With rev-vdW-DF2, we obtain for Sn substituted for one Si atom 2.7 Å below the Si-terminated hexagonal MoSi2(10-11) surface a signed vertical distance of Sn above the clean slab's top atoms of -2.65 Å, an off-center displacement of Sn of 0.09 Å, a distance from the tin atom to its nearest molybdenum neighbor of 2.63 Å, a distance from the tin atom to its nearest silicon neighbor of 2.70 Å, a Bader effective charge of Sn of 0.14 e and a maximum displacement of the host atoms of 0.32 Å.